DFT results

compound & symmetry & system & functional & result \\
\hline
TaCuGa2 & P4/mmm & - & GGA-PBEsol & electronic DOS in a window of about ±0.4 eV centered on the Fermi energy 0.235 states/eV per atom \\
Y3Ni2CuAl3 & - & (10-10) film, about 12 Å thick (on the ordered crystal's own axes), with Sc for the outermost Y & GGA-PBEsol & electronic DOS in a window of about ±0.2 eV centered on the Fermi energy 0.807 states/eV per atom \\
VSe$_{5}$ & #63 & - & r²SCAN+D3(BJ) & calculated band gap 0.00 eV \\
LaPd$_{4}$Zn$_{8}$ & #12 & Cd dopant on a Zn site (14-fold site), on 1 of 16 sublattice sites & r2SCAN meta-GGA & energy of substitution 0.14 eV \\
TiCr2AlC2 & P63/mmc & B substituting for C, 1 in 16 & r2SCAN meta-GGA & electronic DOS in a window of about ±0.4 eV centered on the Fermi energy 0.472 states/eV per atom; spin polarization near the Fermi level 38.30 %; net μ$_{spin}$ per cell 28.52 μ_B; maximum local spin moment 1.891 μ_B \\
Sr$_{2}$H$_{3}$NO$_{6}$ & #189 & K dopant on a Sr site, on 1 of 4 sublattice sites & PBEsol+D3(BJ) & net μ$_{spin}$ per cell 1 μ_B; maximum local spin moment 0.053 μ_B \\
diyttrium carbide & - & (001) film, ~8 Å thick & GGA-PBEsol & vacuum work function 2.84 eV \\
Nb$_{6}$SeS & #200 & - & r2SCAN meta-GGA & crystal density 8.370 g/cm^3; average nearest-neighbor distance 2.615 Å; mean S–neighbor distance (12 nearest neighbors) 2.848 Å; mean Se–neighbor distance (12 nearest neighbors) 2.854 Å \\